Q: What does DFT (PBEsol) give for Al₄P₃As [I-42m]?
A: The elastic constant C13 is 63.31 GPa, the elastic constant C33 is 122.5 GPa, the elastic constant C44 is 57.45 GPa, the Poisson's ratio (Hill average) is 0.275, the Vickers hardness (empirical estimate) is 6.656 GPa and the longitudinal speed of sound in a polycrystal is 7.222 km/s.

Task: estimate the DFT-LDA result for Ge₃C [P3m1] (-1.6% biaxial strain in the (10-10) plane).
Answer: volume 16.5 Å³ per atom

Task: estimate the DFT (r2SCAN) result for Ba₃PtO₄ [I4/mmm] (remark: without LO-TO splitting).
Answer: top optical phonon 625 cm⁻¹

Task: estimate the DFT (r2SCAN) result for Zn₃HgS₃Te [Pmm2] (on the lattice of Cd3HgS3Te).
Answer: mean distance to the nearest neighbour 2.576 Å and mean distance from the Zn site to its 4 nearest neighbours 2.562 Å

Task: estimate the DFT (r2SCAN) result for Co₂Ni₃Ag [P4/mmm] (-1.5% biaxial strain in the (001) plane) (remark: without LO-TO splitting).
Answer: top optical phonon 274 cm⁻¹

Q: What does DFT (r2SCAN) give for cristobalite-type PNO [I2₁2₁2₁] (-2% biaxial strain in the (010) plane)?
A: The energy relative to the unstrained cell is 7.402 meV/atom and the mean in-plane stress, positive in tension is -4.306 GPa.

Q: What does r2SCAN+rVV10 give for CdHg₂Te₃ [Cmc2₁]?
A: The volume is 34.7 Å³ per atom.

Task: estimate the DFT (PBEsol) result for Ta₃GeAs₅ [C2].
Answer: mean distance from Ge to its 10 nearest neighbours 2.786 Å and mean distance from As to its 10 nearest neighbours 2.798 Å

Task: estimate the DFT (PBEsol) result for W₂HfSi₂C₅ [P3m1].
Answer: volume 12.3 Å³ per atom

Q: What does hybrid DFT (HSE06) give for LiIn₃Mn₄Sn₄ [I4mm]?
A: The theoretical band gap is 0.00 eV.

Task: estimate the DFT-LDA result for AlGa₂PSb₂ [I-4m2].
Answer: transverse speed of sound in a polycrystal 2.781 km/s and elastic Debye temperature 314.2 K

Q: What does M06-HF give for Al2PAs [R3m] (on the lattice of Ga2PAs)?
A: The theoretical smallest direct gap is 7.108 eV.